DFT results

C6H6O7 (P2_12_12_1) by r2SCAN+rVV10 -> heat of formation -0.79 eV per atom